Calculated properties

According to ωB97M-V//ωB97X-D3(BJ), the gas-phase dissociative ionization e⁻ + InMe3(py) → InMe3⁺ + pyridine + 2 e⁻ (py: pyridine) (remark: not checked against measurements) has a reaction threshold energy from thermochemistry at 0 K of 8.79 eV. At the B2GP-PLYP-D3(BJ)//ωB97X-D3(BJ) level, the gas-phase ion-pair formation e⁻ + InH2Me → InH2⁺ + CH3⁻ + e⁻ (remark: not checked against measurements) shows a reaction threshold energy from thermochemistry at 0 K of 9.37 eV. According to B2GP-PLYP-D3(BJ)//ωB97X-D3(BJ), the gas-phase ion-pair formation e⁻ + Ir(C5Me5)(C2H4) → Ir(C5Me5)⁻ + C2H4⁺ + e⁻ (remark: not checked against measurements) has a reaction threshold energy from thermochemistry at 0 K of 12.62 eV. According to PBE0-D3(BJ)//ωB97X-D3(BJ), gas-phase ion-pair production with cation rearrangement (e⁻ + RhI3 → RhI2⁺ + I⁻ + e⁻) (remark: not checked against measurements; a ground state's spin is unsure) has a reaction threshold energy from thermochemistry at 0 K of 7.38 eV.